Simulation summary

| compound | symmetry | system | functional | hydrolysis energy (forming H2Se) [eV per H₂O] |
|---|---|---|---|---|
| orthorhombic CsScSnSe3 | Cmcm | anion: Se | r2SCAN+rVV10 | -0.54 |